We ran HSE06 on r²SCAN geometries on an O atom (bonded to 1 In, 1 Ga and 1 Zn; 2.46 Å from the defect) at interstitial H (charge +1; as a hydroxyl; nearest metals Zn at 2.4 Å, Zn at 2.4 Å, Ga at 2.7 Å, In at 2.9 Å and Zn at 3.4 Å) in low-density a-InGaZnO4 model with ρ = 4.75 g·cm⁻³ (remark: such values missed their lab check; a learned potential made the glass) and found that its ¹⁷O quadrupolar coupling constant C_Q is 5.36 MHz.